Simulation summary

Crystal	Space group	Case	Method	Theoretical E_gap [eV]	expt.
AlSb	-	-4.5% biaxial strain in the (001) plane, other dimensions held	r²SCAN+rVV10	1.1	unstrained AlSb (F-43m): band gap = 1.6 eV (300 K)
NiPtGeSi	Pmn2₁	+0.8% biaxial strain in the (100) plane	DFT (PBE)	0.0	-
CdGaS2Cl	P2/m	-	PBE0@PBE	2.2	-
SnHfZn₂O₆	R3	-0.8% biaxial strain in the (11-20) plane	PBE0@PBE	5.4	-
Ge3C5	P-43m	-	PBE0	2.7	-
S	P3₁21	-	hybrid DFT (HSE06)	3.0	S (Fddd): band gap = 2.65 eV (298 K)
NiRu₃Si₈	Pmmm	-	DFT (PBEsol)	0.0	-
GaAl2As3	Imm2	-	PBE0@PBE	2.7	-